First-principles data

orthorhombic InZrSbO<sub>6</sub> (Pnc2, orthorhombic) / r2SCAN+rVV10 / volume: 12 Å³ per atom